First-principles data

We ran HSE06 on Ba2UMnO6 in Fm-3m, cubic (remark: doubtful: it includes the strain energy of another functional's geometry) and found that its energy of formation is -3.05 eV/atom. We ran r²SCAN on chlorine incorporated on the oxygen sublattice (Cl_O) (site 1 of 9) in La4LuScO9 in Cm, monoclinic (1 in 18) and found that its net spin moment of the cell is 1 μB. When a neutral copper-on-sulfur antisite defect (Cu_S) in copper disulfide in R-3m, rhombohedral (24-atom cell) is calculated with PBEsol, the density of states within about 0.4 eV of the Fermi level is 0.389 states/eV per atom. When a nanosheet of CrGe2F6 in P-1, triclinic (1 layer) is calculated with rVV10, the energy of formation is -2.19 eV/atom. We ran HSE06 on half-Heusler TbPtSb (remark: doubtful) and found that its computed band gap is 0.81 eV. We ran r²SCAN on a neutral magnesium vacancy (V_Mg) in CaMgF4 in C2/c, monoclinic (24-atom cell) and found that its mean outward shift of the defect site's first shell of neighbours is 0.099 Å and its largest shift of a host atom is 0.482 Å. When CuAuLi8 in I41/a, tetragonal is calculated with PBEsol, the density of states within about 0.4 eV of the Fermi level is 0.366 states/eV per atom and the energy of mixing from AuLi4 and CuLi4 in the I4/m structure is 0.408 meV/atom. We ran HSE06 on a neutral In-on-Ni antisite (site 1 of 2) in Ni6InSb in P-6m2 (24-atom cell) and found that its density of states within about 0.4 eV of the Fermi level is 0.402 states/eV per atom. We ran HISS+SOC on Ti substituting for Ir in D019 WIr3 in P63/mmc (1 in 18) and found that its density of states within about 0.4 eV of the Fermi level is 0.437 states/eV per atom. We ran r²SCAN on a (101)-oriented Nb4MoGe3 surface in I4/mcm, tetragonal (6.8 Å film) and found that its density of states within about 0.2 eV of the Fermi level is 0.604 states/eV per atom. We ran BLYP on nickel incorporated on the copper sublattice (Ni_Cu) in ZrRh2Cu in Fm-3m, cubic (1 in 8) and found that its density of states within about 0.4 eV of the Fermi level is 0.719 states/eV per atom, its spin polarisation near the Fermi level is -9.51 %, its net spin moment of the cell is 1.799 μB and its largest spin moment on one atom is 0.729 μB. We ran vdW-DF2 on a (010)-oriented Au4ZnGe surface in Fddd, orthorhombic (6.7 Å film) (remark: doubtful: it includes the strain energy of another functional's geometry) and found that its surface energy is 0.15 J/m2. When the (101) surface of Nb4Ru5Zn in P4/mmm (12.3 Å film) is calculated with r²SCAN, the mean distance to the nearest neighbour is 2.591 Å, the distance between the film's outermost nuclei is 11.49 Å and the shortest distance between two atoms is 2.407 Å. When a (100)-oriented Cd2Zn3SSe4 surface in C2, monoclinic (4.6 Å film) is calculated with r²SCAN+D4, the computed smallest direct gap is 1.847 eV. We ran r²SCAN+SOC on mercury incorporated on the aluminum sublattice (Hg_Al) (3-fold site) in D011 nickel trialuminide (1 in 24) (remark: doubtful: it includes the strain energy of another functional's geometry) and found that its substitution energy is 1.14 eV. When Ge substituting for Si in Cu2HgSiSe4 in Pmn21 (1 in 4) is calculated with WC (remark: doubtful: it includes the strain energy of another functional's geometry), the substitution energy is 0.46 eV. We ran LDA on As substituting for Co (6-fold site) in Ti4Co7Ge6 in Im-3m (1 in 14) and found that its density of states within about 0.4 eV of the Fermi level is 0.906 states/eV per atom and its largest spin moment on one atom is 0.003 μB. We ran vdW-DF2 on Pd5AuCu2 in I4/mmm, tetragonal and found that its density of states within about 0.4 eV of the Fermi level is 0.844 states/eV per atom. We ran vdW-DF-cx on a sheet of WMoS3Se in C2/m (3 layers) (remark: doubtful) and found that its electron affinity is 4.07 eV. When a neutral Pb vacancy (next to 2 Se and 4 Te) in Pb6SSe2Te3 in P1 (24-atom cell, from the pure elements) is calculated with PBEsol, the defect formation energy is 1.89 eV. We ran r²SCAN on RaMnTeO6 in P312, trigonal and found that its largest spin moment on one atom is 2.640 μB. When Ba2SrCaTe4 in P2/m, monoclinic is calculated with TM, the volume is 38.4 Å³/atom. When Sc10Ga3As3 in P-62m, hexagonal is calculated with PBEsol, the shear modulus (Hill average) is 65.83 GPa, the Young's modulus (Hill average) is 158.1 GPa, the elastic constant C11 is 195.8 GPa, the elastic constant C12 is 55.50 GPa, the elastic constant C13 is 37.85 GPa and the elastic constant C33 is 148.7 GPa. We ran r²SCAN+SOC on a (110)-oriented Ba3Cu2Si4 surface in C2/m, monoclinic (7.7 Å film) and found that its computed band gap is 0.00 eV. When Zn2SnPbAs2Sb2 in C2, monoclinic is calculated with LDA, the density of states within about 0.4 eV of the Fermi level is 0.128 states/eV per atom and the energy of mixing from ZnSnAsSb and ZnPbAsSb in the I212121 structure is 0.514 meV/atom. We ran PBEsol on Ti4BiN2S in P-6m2, hexagonal and found that its bulk modulus is 158 GPa. When a (010)-oriented Co4Pt3Ni surface in Immm, orthorhombic (3.7 Å film) is calculated with PBEsol, the mean distance to the nearest neighbour is 2.428 Å, the distance between the film's outermost nuclei is 2.103 Å and the shortest distance between two atoms is 2.375 Å. When lead incorporated on the gallium sublattice (Pb_Ga) (site 2 of 2) in Ag12Ga3Sn in P4/mmm, tetragonal (1 in 6) is calculated with HSE12s (remark: doubtful: it relaxed to a cell whose proportions differ from the given one's by over 8%), the density of states within about 0.4 eV of the Fermi level is 0.245 states/eV per atom. When a nanosheet of Al2Se5 in C2/m, monoclinic (2 layers) is calculated with r²SCAN+D3(BJ), the cleavage energy is 0.30 J/m2. We ran LDA on a (001)-oriented TiPSe surface in Immm, orthorhombic (12.0 Å film) and found that its work function is 5.37 eV. When Zn substituting for Mg in MgYRh in Pnma (1 in 8) is calculated with mBEEF, the density of states within about 0.4 eV of the Fermi level is 0.489 states/eV per atom. We ran PBEsol on a (101)-oriented Zr2TiGe2 surface in P4/mbm, tetragonal (11.6 Å film) and found that its work function is 3.76 eV.